Simulation summary

r²SCAN run on monoclinic zirconia [P2₁/c], F_O–Cl_O complex, charge state +2, at the O site coordinated by 3 Zr at 2.05–2.16 Å (remark: such values missed their lab check) finished: defect-induced change in the 1s binding energy of one oxygen atom 3.9 Å from the center of the defect (initial-state model, relative to the perfect crystal) = 0.30 eV, defect-induced change in the 1s binding energy of one oxygen atom 4.0 Å from the center of the defect (initial-state model, relative to the perfect crystal) = 0.63 eV, defect-induced change in the 1s binding energy of one oxygen atom 4.2 Å from the center of the defect (initial-state model, relative to the perfect crystal) = 0.35 eV, defect-induced change in the 1s binding energy of one oxygen atom 5.3 Å from the center of the defect (initial-state model, relative to the perfect crystal) = 0.52 eV
r²SCAN run on quartz (silica) [P3₂21], F_O–C_Si complex, defect charge of -1 (remark: such values missed their lab check) finished: defect-induced change in the 1s binding energy of one oxygen atom 3.1 Å from the center of the defect (initial-state model, relative to the perfect crystal) = -0.89 eV, defect-induced change in the 1s binding energy of one oxygen atom 3.4 Å from the center of the defect (initial-state model, relative to the perfect crystal) = -0.66 eV, defect-induced change in the 1s binding energy of one oxygen atom 3.5 Å from the center of the defect (initial-state model, relative to the perfect crystal) = -0.88 eV, defect-induced change in the 1s binding energy of one oxygen atom 3.7 Å from the center of the defect (initial-state model, relative to the perfect crystal) = -0.74 eV, defect-induced change in the 1s binding energy of one oxygen atom 3.8 Å from the center of the defect (initial-state model, relative to the perfect crystal) = -0.93 eV
r²SCAN run on HZO (HfZrO₄) [Pc], Hᵢ–C_O complex, polar orthorhombic phase, alternating Hf/Zr (001) layers, charge state +3, O site coordinated by 2 Zr (2.04–2.16 Å) and 1 Hf (2.13 Å) (remark: such values missed their lab check) finished: initial-state O 1s core-level binding-energy shift relative to the perfect crystal (single atom 1.9 Å from the defect center, lower value of the 2 inequivalent sites at that distance) = 2.21 eV, initial-state ΔE_B(O 1s) w.r.t. perfect crystal (one atom at r = 1.9 Å from defect center, higher-valued of 2 site types at this r) = 2.37 eV, defect-induced change in the 1s binding energy of one oxygen atom 2.5 Å from the center of the defect (initial-state model, relative to the perfect crystal) = 0.55 eV, defect-induced change in the 1s binding energy of one oxygen atom 2.6 Å from the center of the defect (initial-state model, relative to the perfect crystal) = 0.46 eV, initial-state O 1s core-level binding-energy shift relative to the perfect crystal (single atom 2.8 Å from the defect center, lower value of the 2 inequivalent sites at that distance) = 0.37 eV, initial-state ΔE_B(O 1s) w.r.t. perfect crystal (one atom at r = 2.8 Å from defect center, higher-valued of 2 site types at this r) = 0.61 eV
r²SCAN run on alpha-alumina [R-3c], Oᵢ, defect charge of -2 (remark: such values missed their lab check) finished: initial-state chemical shift of the O 1s binding energy with respect to the defect-free host, averaged over 2 atoms located 1.1 Å from the center of the defect = -2.06 eV, initial-state chemical shift of the O 1s binding energy with respect to the defect-free host, averaged over 2 atoms located 2.6 Å from the center of the defect = -0.43 eV, initial-state chemical shift of the O 1s binding energy with respect to the defect-free host, averaged over 2 atoms located 2.7 Å from the center of the defect = -0.70 eV, initial-state chemical shift of the O 1s binding energy with respect to the defect-free host, averaged over 2 atoms located 2.9 Å from the center of the defect = -1.55 eV, initial-state chemical shift of the O 1s binding energy with respect to the defect-free host, averaged over 2 atoms located 3.1 Å from the center of the defect = -1.12 eV, initial-state chemical shift of the O 1s binding energy with respect to the defect-free host, averaged over 2 atoms located 5.1 Å from the center of the defect = -1.12 eV
r²SCAN run on monoclinic hafnium oxide, Hᵢ–Zr_Hf complex, defect charge of +1 (remark: such values missed their lab check) finished: defect-induced change in the 1s binding energy of one oxygen atom 3.3 Å from the center of the defect (initial-state model, relative to the perfect crystal) = 0.20 eV, initial-state chemical shift of the O 1s binding energy with respect to the defect-free host, averaged over 2 atoms located 3.4 Å from the center of the defect = 0.21 eV, defect-induced change in the 1s binding energy of one oxygen atom 3.7 Å from the center of the defect (initial-state model, relative to the perfect crystal) = 0.16 eV, defect-induced change in the 1s binding energy of one oxygen atom 4.2 Å from the center of the defect (initial-state model, relative to the perfect crystal) = 0.34 eV, defect-induced change in the 1s binding energy of one oxygen atom 4.5 Å from the center of the defect (initial-state model, relative to the perfect crystal) = 0.32 eV, defect-induced change in the 1s binding energy of one oxygen atom 4.9 Å from the center of the defect (initial-state model, relative to the perfect crystal) = 0.35 eV
r²SCAN run on monoclinic gallium oxide, Oᵢ–Al_Ga complex, charge state -2, at the Ga site coordinated by 6 O at 1.94–2.08 Å (remark: such values missed their lab check) finished: defect-induced change in the 1s binding energy of one oxygen atom 0.6 Å from the center of the defect (initial-state model, relative to the perfect crystal) = -1.63 eV, defect-induced change in the 1s binding energy of one oxygen atom 2.0 Å from the center of the defect (initial-state model, relative to the perfect crystal) = -2.01 eV, initial-state O 1s core-level shift (CLS, binding-energy scale) from the perfect lattice for one atom in the shell 2.5 Å from the defect center, ranked 3rd of the shell's 3 site classes by decreasing value = -1.20 eV, initial-state O 1s core-level shift (ΔBE) from pristine bulk for one atom in the shell 2.5 Å from the defect center, ranked 2nd of the shell's 3 site classes by decreasing value = -0.76 eV, initial-state O 1s ΔBE referenced to the defect-free host (1 atom, distance to defect center 2.5 Å, algebraic maximum over 3 nonequivalent sites at that distance) = -0.65 eV, defect-induced change in the 1s binding energy of one oxygen atom 3.0 Å from the center of the defect (initial-state model, relative to the perfect crystal) = -0.76 eV
r²SCAN run on bixbyite In2O3 [Ia-3], interstitial F next to interstitial H, charge 0 (remark: such values missed their lab check) finished: defect-induced change in the 1s binding energy of one oxygen atom 0.9 Å from the center of the defect (initial-state model, relative to the perfect crystal) = 0.70 eV, defect-induced change in the 1s binding energy of one oxygen atom 2.6 Å from the center of the defect (initial-state model, relative to the perfect crystal) = -0.11 eV, defect-induced change in the 1s binding energy of one oxygen atom 2.9 Å from the center of the defect (initial-state model, relative to the perfect crystal) = -0.08 eV, defect-induced change in the 1s binding energy of one oxygen atom 3.1 Å from the center of the defect (initial-state model, relative to the perfect crystal) = 0.25 eV, defect-induced change in the 1s binding energy of one oxygen atom 3.2 Å from the center of the defect (initial-state model, relative to the perfect crystal) = -0.32 eV, defect-induced change in the 1s binding energy of one oxygen atom 3.3 Å from the center of the defect (initial-state model, relative to the perfect crystal) = 0.37 eV